r²SCAN run on rhombohedral Sc4Ni2PtZn (R-3m) finished: volume = 16.8 Å³/atom
r²SCAN run on NaTaSb2O8 (Cmmm) finished: volume = 11.9 Å³/atom
r²SCAN run on tetragonal Pd9Bi2Te (P4/mmm) finished: volume = 17.1 Å³/atom
r2SCAN+rVV10 run on rhombohedral BaZrP2 (R-3m) finished: volume = 24.7 Å³/atom
r²SCAN run on triclinic IrAs3O9 (P-1) finished: volume = 15.7 Å³/atom
r²SCAN run on rhombohedral La2NF (R-3m) finished: volume = 18.3 Å³/atom
r²SCAN run on hexagonal YIr6Si4 (P-6m2) finished: volume = 14.7 Å³/atom
r²SCAN run on tetragonal Tl2AgScF6 (I4/m) finished: volume = 16.9 Å³/atom
r2SCAN+rVV10 run on Cs2Na2P2S6 (C2/m) finished: volume = 29.9 Å³/atom
r2SCAN+U run on NaBaNpBr6 (P-31c) finished: volume = 37.8 Å³/atom
r²SCAN run on cubic Sc6Pd7Al16 (Fm-3m) finished: volume = 16.5 Å³/atom
r²SCAN run on La2Zn4GaAl3 (P-4m2) finished: volume = 19.8 Å³/atom
r²SCAN run on monoclinic Sr3NiAu (C2/m) finished: volume = 34.8 Å³/atom
r2SCAN+rVV10 run on Tl5Cd2Cl12 (C2/m) finished: volume = 27.9 Å³/atom
r2SCAN+rVV10 run on hexagonal C15H15Hf (P6_3/m) finished: volume = 8.7 Å³/atom
r²SCAN run on orthorhombic BaPdGa3 (Cmcm) finished: volume = 21.7 Å³/atom
r2SCAN+rVV10 run on trigonal KYPuCl6 (P-31c) finished: volume = 31.3 Å³/atom
r2SCAN+rVV10 run on monoclinic YBiI6 (C2) finished: volume = 43.0 Å³/atom
r²SCAN run on Cr16SiC4 (C2/m) finished: volume = 10.8 Å³/atom
r²SCAN run on orthorhombic PuRuSi (Pnma) finished: volume = 17.8 Å³/atom
r²SCAN run on monoclinic TlSc(SeO4)2 (C2/m) finished: volume = 16.7 Å³/atom
r²SCAN run on tetragonal AgRh2F11 (I4/mcm) finished: volume = 14.4 Å³/atom
r²SCAN run on monoclinic Ba6Cu2N (P2_1/c) finished: volume = 39.4 Å³/atom
r²SCAN run on monoclinic Na2MnV2Se6 (C2/m) finished: volume = 22.3 Å³/atom